{"formula": "Ge2 K2 O3", "sg": "#199", "xc": "r²SCAN", "total magnetic moment per atom [μ_B/atom]": 0.00}
{"formula": "B4 Fe2 Mn1", "sg": "#71", "xc": "r²SCAN", "total magnetic moment per atom [μ_B/atom]": 0.00}
{"formula": "Cs6K4Pd3Pt2C10", "sg": "C2/m", "xc": "r²SCAN", "total magnetic moment per atom [μ_B/atom]": 0.00}
{"formula": "Mg1 O2 V1", "sg": "#227", "xc": "r2SCAN+U", "total magnetic moment per atom [μ_B/atom]": 0.00}
{"formula": "WOs", "sg": "P-6m2", "xc": "r²SCAN", "total magnetic moment per atom [μ_B/atom]": 0.00}
{"formula": "Ca1 Co2 O4", "sg": "#11", "xc": "r²SCAN", "total magnetic moment per atom [μ_B/atom]": 0.00}
{"formula": "PbTiO3 (lead titanium oxide)", "sg": "#63", "xc": "HSE", "total magnetic moment per atom [μ_B/atom]": 0.00}
{"formula": "Al2 Ba4 O7", "sg": "#194", "xc": "GGA-PBEsol", "total magnetic moment per atom [μ_B/atom]": 0.00}
{"formula": "Hg3 S6 Ta1 W2", "sg": "#189", "xc": "r2SCAN+rVV10", "total magnetic moment per atom [μ_B/atom]": 0.00}
{"formula": "VMoMn2Si2", "sg": "P-62m", "xc": "r²SCAN", "total magnetic moment per atom [μ_B/atom]": 0.00}
{"formula": "NH4AlGeO4", "sg": "Cc", "xc": "r²SCAN", "total magnetic moment per atom [μ_B/atom]": 0.00}
{"formula": "Ni1 Te6 Th2", "sg": "#6", "xc": "r²SCAN", "total magnetic moment per atom [μ_B/atom]": 0.00}
{"formula": "Hf4 N4 Ta1", "sg": "#87", "xc": "r²SCAN", "total magnetic moment per atom [μ_B/atom]": 0.00}
{"formula": "Al2 O6 W1", "sg": "#162", "xc": "r²SCAN", "total magnetic moment per atom [μ_B/atom]": 0.00}
{"formula": "Ga1 Ir1 Se3", "sg": "#160", "xc": "r2SCAN+rVV10", "total magnetic moment per atom [μ_B/atom]": 0.00}
{"formula": "beta-copper thiocyanate", "sg": "#186", "xc": "HSE", "total magnetic moment per atom [μ_B/atom]": 0.00}
{"formula": "orthorhombic calcium metatantalate", "xc": "r²SCAN", "total magnetic moment per atom [μ_B/atom]": 0.00}
{"formula": "Bi1 Na2 Sb1 Se4", "sg": "#8", "xc": "r²SCAN", "total magnetic moment per atom [μ_B/atom]": 0.00}
{"formula": "HfTaCN", "sg": "P-3m1", "xc": "r²SCAN", "total magnetic moment per atom [μ_B/atom]": 0.00}
{"formula": "Gd3AlTa4O12", "sg": "Pm", "xc": "HSE", "remark": "the magnetic order is undecided", "total magnetic moment per atom [μ_B/atom]": 0.35}
{"formula": "Cu3 Gd2 Mn2 Ni5", "sg": "#63", "xc": "r²SCAN", "total magnetic moment per atom [μ_B/atom]": 0.50}
{"formula": "La1 O6 Sb1 Sn1", "sg": "#149", "xc": "r²SCAN", "total magnetic moment per atom [μ_B/atom]": 0.00}
{"formula": "C4 Si1 Ti6", "sg": "#63", "xc": "r²SCAN", "total magnetic moment per atom [μ_B/atom]": 0.00}
{"formula": "Mo1 N1 Nb1", "sg": "#123", "xc": "r²SCAN", "total magnetic moment per atom [μ_B/atom]": 0.00}
{"formula": "Cd1 Ge7 P2", "sg": "#119", "xc": "r2SCANh", "total magnetic moment per atom [μ_B/atom]": 0.00}
{"formula": "hR3-calcium disilicide", "xc": "rev-vdW-DF2", "total magnetic moment per atom [μ_B/atom]": 0.00}
{"formula": "B5 C5 Na4", "sg": "#8", "xc": "r²SCAN", "total magnetic moment per atom [μ_B/atom]": 0.00}
{"formula": "C1 N6 Ti8", "sg": "#225", "xc": "r²SCAN", "total magnetic moment per atom [μ_B/atom]": 0.00}
{"formula": "Ga3 In5 Te20", "sg": "#82", "xc": "r2SCAN+rVV10", "total magnetic moment per atom [μ_B/atom]": 0.00}
{"formula": "Be2 Si1 Te4", "sg": "#121", "xc": "r2SCAN+rVV10", "total magnetic moment per atom [μ_B/atom]": 0.00}
{"formula": "Cs3 Mo1 O4", "sg": "#62", "xc": "r2SCAN+U", "total magnetic moment per atom [μ_B/atom]": 0.00}
{"formula": "Al2 Mg15 N2", "sg": "#156", "xc": "r²SCAN", "total magnetic moment per atom [μ_B/atom]": 0.00}